DFT results

| formula | symmetry | theory | ρ [g/cm3] | formation energy ΔEcp relative to the most competing phases [meV/atom] | atomisation energy per atom [eV per atom] | DOS at the Fermi level [per eV per atom] |
|---|---|---|---|---|---|---|
| TiAg5Hg | P4/mmm, #123 | DFT (r2SCAN) | 9.49 | 199 | 2.62 | 0.41 |
| WMo2N3 | P63/mcm, #193 | DFT (r2SCAN) | 11.51 | 65 | 6.07 | 0.33 |